Calculated properties

1. orthorhombic Hf₂TiSiGe (Pmc2₁, orthorhombic): optB88-vdW computed E_gap 0.00 eV
2. (11-20)-oriented trigonal InSnSb surface (P3m1, trigonal), 8.6 Å film: r²SCAN+SOC computed E_gap 0.00 eV
3. (11-20)-oriented trigonal Zr₂Pd₃NiAl₂ surface (P3m1, trigonal), 10.5 Å film: HSE06 computed E_gap 0.00 eV
4. monoclinic K₄AuCuP₂ (C2/m, monoclinic): DD-RSH-CAM computed E_gap 2.13 eV